DFT results

Within r²SCAN, the lanthanum gold germanide LaAuGe [P63mc, no. 186] is found to have a Tc with μ* = 0.10 of 0.00 K and a Tc with μ* = 0.16 of 0.00 K.
Within r2SCAN+SOC, thorium(IV) phosphide [I-43d, no. 220] (remark: The undoped crystal's own electrons and holes change the coefficient by 10 μV/K or more up to 10¹⁹ per cm³ at 600 K and up to 10²⁰ at 900 K, and the second set's often at heavier doping and lower temperature too. Those values, of which some even have their sign reversed, hang on the gap, and on giving electrons and holes the same relaxation time. r2SCAN usually makes a gap too narrow. HSE06 gives these bands a gap of 0.55 eV) is found to have an intrinsic carrier concentration at 300 K of 7.6e+15 per cm³, an intrinsic carrier concentration at 600 K of 1.6e+18 per cm³ and an intrinsic carrier concentration at 900 K of 1.3e+19 per cm³.
Within r²SCAN, the lithium gadolinium chloride LiGdCl4 [I41/a, no. 88] is found to have a formation energy of -2.4 eV per atom.
Within r²SCAN, the barium lanthanum protactinium oxide Ba2LaPaO6 [P21/c, no. 14] (300 K) is found to have a frequency at which the normalised accumulated lattice thermal conductivity reaches 50% of 40 cm⁻¹ and a frequency at which the normalised accumulated lattice thermal conductivity reaches 90% of 163 cm⁻¹.